| crystal | system | method | remark | result |
|---|---|---|---|---|
| polar orthorhombic (Pca21) HfO2 with Al on 3.12% of the cation sites and H on 1.56% of the anion sites | stress-free, one quasi-random Hf31AlO63H cell, single domain, axis 1 the long one and 3 along the polarization as counted from fluorite | LDA | not checked against measurements | piezoelectric constant e33 -1.59 C/m²; piezoelectric constant e31 -1.34 C/m²; piezoelectric constant e32 -1.40 C/m²; piezoelectric constant e15 -0.18 C/m²; piezoelectric constant e24 0.71 C/m² |
| reaction Mo(PhEt)2* → Mo(PhEt)* + PhEt* on Mo(110) precovered with 1.1 PhEt per nm² | 1.75 nm² cell, PhEt: ethylbenzene | harmonic transition-state theory on RPBE//rev-vdW-DF2 | any barrier to entering the layer is left out; only an estimate, as no saddle converged; may be too fast, as any rise to the separated fragments isn't counted | base-10 logarithm of the reaction probability per incident gas molecule at 300 °C, if not blocked by the layer -23.7 |
| α-cristobalite SiO₂(101) surface with 4.9 single silanol groups per nm² | band of the Si-O stretch of OH bonded to Si (mixed with the motion of the slab's own bonds; 2 modes per cell) at the reacting site after the step O-MoCl4* + SiH4 → O-MoHCl3* + SiH3Cl (earlier: MoCl5 binds at O-H and loses Cl as HCl), 1.6 nm² cell | GGA-PBEsol | not checked against measurements; the product may have lower forms | infrared intensity per cell for polarization perpendicular to the surface 26 km/mol |
| 1L Ga₂Se₂Te (α-In₂Se₃ prototype, bottom→top Se-Ga-Se-Ga-Te) | the polar form is the one with its fourfold metal below, in a form with the polarity reversed, on its own relaxed lattice | r²SCAN | not checked against measurements; the gap closes away from the polar form, so it's sensitive to the k-mesh | energy relative to the polar form 17.96 meV per 5-atom cell |
| amorphous Ga-Zn-O with Ga:Zn = 2:1 | O atom (bonded to 3 Ga; 3.88 Å from the defect) at interstitial H (charge +1; as a hydroxyl; nearest metals Ga at 2.5 Å, Zn at 2.6 Å, Ga at 3.2 Å, Zn at 3.3 Å and Ga at 3.3 Å) | r²SCAN | not checked against measurements; a learned potential made the glass; includes a lasting rearrangement of the glass; without the cell's charged background, about 0.2 eV higher per unit of positive charge; with the core hole its sign may differ | initial-state O 1s core-level binding energy shift relative to the O average in the defect-free film 0.50 eV; initial-state chemical shift of the O 1s XPS binding energy from the same atom's defect-free value 0.15 eV |
| amorphous ZrO₂ film on amorphous SiO₂ | interstitial H (charge -1; 0.4 Å into the amorphous SiO2 from the interface; nearest its centre are H at 0.0 Å, Zr at 1.8 Å and O at 2.6 Å) in a stack | PBEsol on HSE06 geometries | atoms' shifts narrowly missed their lab check; one small model of the interface; includes a wider rearrangement of the stack | defect-induced initial-state O 1s binding-energy shift for one atom 3.5 Å from the defect center (lower-valued of 2 site types at that distance) -0.15 eV; initial-state O 1s core-electron binding energy shift (ΔCEBE) induced by the defect on one atom lying 3.5 Å from its centre, the higher in value of 2 classes at that radius 0.06 eV; change in initial-state Si 2p binding energy caused by the defect at one atom 3.6 Å from its centre -0.15 eV |
| CH3CH(CH3)OH adsorbed on Ru(0001) precovered with 1.9 chd per nm² | 1.59 nm² cell, chd: 1,3-cyclohexadiene | RPBE//rev-vdW-DF2 | the same calculation in rev-vdW-DF2 missed its lab check on clean surfaces; the clean surface's cell may differ in width | change in adsorption energy relative to the clean surface (positive = weaker binding) 0.31 eV |
| Si | Se_Si-As_Si pair, in its lowest form at each charge | r²SCAN | - | (0/+) CTL above the VBM 0.64 eV; ∂(ε(+1/0) − E_VBM)/∂P -8 meV/GPa; pressure coefficient of the (+1/0) transition level relative to the conduction band, as depth below the CBM -10 meV/GPa |